Computed values

HSE06 ΔSCF on r²SCAN+rVV10 geometries gives an N atom (in C4H12NOSi; bonded to 2 C and Si; accepting an H bond from O) of the adsorbed product of the step O-SiH2(NEt2)* + N2O → O-SiH(NEt2)(OH)* + N2 (earlier: SiH2(NEt2)2 binds at O-H and loses NEt2 as HNEt2) on (101)-oriented α-cristobalite SiO2 with a single-silanol surface concentration of 4.9 × 10¹⁴ cm⁻² (θ = 0.61 nm⁻²) (remark: its lab check passed, but had no case like this; the product may have lower forms) a binding energy E_b of the nitrogen 1s level with respect to the vacuum level of the surface without adsorbates (calibrated to one measured line) of 404.06 eV. PBEsol ΔSCF on r²SCAN+rVV10 geometries predicts that a surface N atom (bonded to 2 H and Si, and to Hf of the adsorbate; level with the adsorbate-free surface's top heavy atom) beside intact adsorbed HfF4 on NH2/NH-terminated β-Si3N4(0001) with 6.0 NH2 nm⁻² and 6.0 NH nm⁻² (θ = 0.67 nm⁻²) (remark: its lab check passed, but had no case like this) has a binding energy E_b of the nitrogen 1s level with respect to the vacuum level of the surface without adsorbates (calibrated to one measured line) of 403.17 eV and a nitrogen 1s core-electron binding energy shift (ΔCEBE) from the same level in the substrate of 2.62 eV. r²SCAN ΔSCF on r²SCAN+rVV10 geometries predicts that an N atom (bonded to 2 C and Si; one of 2 alike) of intact adsorbed SiH(NMe2)3 on hydroxyl-covered monoclinic HfO2(-111) with OH densities of 2.3 nm⁻² (terminal) and 2.3 nm⁻² (bridging) (θ = 0.76 nm⁻²) (remark: its lab check passed, but had no case like this) has a binding energy E_b of the nitrogen 1s level with respect to the vacuum level of the surface without adsorbates (calibrated to one measured line) of 403.81 eV. PBEsol ΔSCF on r²SCAN+rVV10 geometries predicts that an N atom (in C5H9N2, which has no bond to the surface; bonded to 3 C; one of 2 alike) of reacted 1,3-dimethylimidazol-2-ylidene (turned into C5H9N2 (with H from the slab, with no bond to the surface)) on O/TiN(111) (1 ML in bulk-continuation N sites, 1/3 of the O present as OH) (θ = 1.08 nm⁻²) (remark: its lab check passed, but had no case like this; an idealized termination; other products may be lower; the hole is probably overscreened in this small cell; a charge-transfer final state, so the main line may lie higher) has a N 1s core-level binding energy (CLBE, Fermi-level reference, aligned to one measured peak) of 401.98 eV and a nitrogen 1s core-electron binding energy shift (ΔCEBE) from the same level in the substrate of 4.55 eV. PBEsol ΔSCF on r²SCAN+rVV10 geometries gives a surface N atom (bonded to 4 Ta, and to Si of the adsorbate; 0.3 Å above the adsorbate-free surface's top heavy atom) beside reacted SiCl4 (split into Si (on N) and 4 × Cl (on Ta)) on uncovered, distorted (100) face of TaN in its cubic phase (θ = 0.65 nm⁻²) (remark: its lab check passed, but had no case like this; the thin slab distorts; the surface is metastable, as it has a lower form; the slab is probably too thin, so it may be 0.4 eV off; other products may be lower) a N 1s core-level binding energy (CLBE, Fermi-level reference, aligned to one measured peak) of 397.93 eV and a nitrogen 1s core-electron binding energy shift (ΔCEBE) from the same level in the substrate of -0.70 eV. PBEsol ΔSCF on r²SCAN+rVV10 geometries gives an N atom (bonded to 2 C and Hf) of intact adsorbed Hf(NMe2)4 on bare Ru(0001) surface (θ = 0.99 nm⁻²) (remark: its lab check passed, but had no case like this; the hole is probably overscreened in this small cell; a charge-transfer final state, so the main line may lie higher) a N 1s core-level binding energy (CLBE, Fermi-level reference, aligned to one measured peak) of 398.13 eV. PBEsol ΔSCF on r²SCAN+rVV10 geometries predicts that an N atom (bonded to H and 2 C, and to Al of the surface) of intact adsorbed HNEtMe on amorphous Al2O3 bearing 7.2 OH groups per square nanometer (θ = 0.90 nm⁻²) (remark: one small patch, and a learned potential made the glass; the surface is metastable, as it has a lower form) has a binding energy E_b of the nitrogen 1s level with respect to the vacuum level of the surface without adsorbates (calibrated to one measured line) of 405.62 eV. r²SCAN ΔSCF on r²SCAN+rVV10 geometries predicts that a surface N atom (bonded to 2 H, N and Al; donating 2 H bonds to N; level with the adsorbate-free surface's top heavy atom) beside reacted F2 (split into HF (with H from the slab, with no bond to the surface) and F (on Al)) on AlN(0001) with NH2 (θ = 3/4) and NH3 (θ = 1/4) coadsorbed on separate top-layer Al atoms (θ = 1.00 nm⁻²) (remark: its lab check passed, but had no case like this; the slab has an unscreened polarization field; the slab's own field lowers the top's lines by roughly 0.55 eV against the substrate's; other products may be lower) has a binding energy E_b of the nitrogen 1s level with respect to the vacuum level of the surface without adsorbates (calibrated to one measured line) of 404.21 eV, a nitrogen 1s core-electron binding energy shift (ΔCEBE) from the same level in the substrate of 3.51 eV and a ΔBE_initial(N 1s) vs. substrate peak of 2.54 eV.